- 2H-lead(II) iodide, ε_biax = -1.5% in the (0001) plane: PET-OMat-S+D3(BJ) (machine-learned potential) energy relative to the unstrained cell 1.494 meV/atom, mean in-plane stress, positive in tension -0.390 GPa
- rhombohedral PbSnSbBi (R3m), under an applied pressure of 1 GPa: r2SCAN+rVV10 density of states within about 0.2 eV of the Fermi level 0.507 states/eV per atom, mean Fermi velocity 7.423 10⁵ m/s
- Al5P4Sb (I-4): RPBE calculated band gap 1.45 eV
- CoPdB (Fmmm): PET-OMat-S (machine-learned potential) (remark: without LO-TO splitting) top optical phonon 447 cm⁻¹
- MgZnSe2 (P3m1): SevenNet-0 (machine-learned potential) (remark: without LO-TO splitting) top optical phonon 292 cm⁻¹
- Nb2WMoSe8 (Imm2), +2% biaxial strain in the (010) plane: GFN1-xTB (tight binding) density of states within about 0.4 eV of the Fermi level 0.538 states/eV per atom, energy relative to the unstrained cell 6.693 meV/atom, mean in-plane stress, positive in tension 2.736 GPa
- In₆SSe₂Te₆, two-dimensional crystal, constrained to the Sb₆SSe₂Te₆ lattice: PBE (remark: doubtful) work function 5.34 eV
- TaSe₂ (tantalum diselenide), two-dimensional crystal: PBE energy of formation -0.82 eV per atom
- Cs2Al2SO3 (R-3m), -0.75% biaxial strain in the (0001) plane: MACE-MPA-0 (machine-learned potential) energy relative to the unstrained cell 1.273 meV/atom, mean in-plane stress, positive in tension -1.312 GPa
- trigonal GaAl₂PAs₂ (P3m1), ε_biax = +0.75% in the (0001) plane: PBE (remark: doubtful) static permittivity 12.6
- monoclinic Ga₂Al₂Sb₃As (Cm): SevenNet-0 (machine-learned potential) elastic Debye temperature 219.5 K
- rhombohedral ordered In₀.₅Ga₀.₅Sb (R3̄m): PBEsol volume 25.3 Å³ per atom